At the G0W0 with the Bethe-Salpeter equation (from r2SCAN) level, InAs3O9 (R-3m) shows a calculated E<sub>g</sub>^opt (G0W0+BSE) of 4.47 eV and a calculated exciton binding energy E<sub>b</sub> accounted for in the optical band gap of 0.34 eV. According to G0W0 with the Bethe-Salpeter equation (from r2SCAN), rhombohedral lanthanum aluminium oxide (remark: estimated for the indirect exciton, with the direct one at 5.85 eV) has a calculated E<sub>g</sub>^opt (G0W0+BSE) of 5.74 eV. As measured, it has a band gap of 5.6 eV (perovskite). At the G0W0 with the Bethe-Salpeter equation (from r2SCAN) level, TiV2MoO10 (P21) (remark: estimated for the indirect exciton, with the direct one at 3.08 eV) shows a calculated E<sub>g</sub>^opt (G0W0+BSE) of 2.90 eV. According to G0W0 with the Bethe-Salpeter equation (from r2SCAN), DyICl<sub>2</sub> (C2/m, no. 12) (remark: estimated for the indirect exciton, with the direct one at 4.85 eV; 4f levels left out) has a calculated E<sub>g</sub>^opt (G0W0+BSE) of 4.66 eV.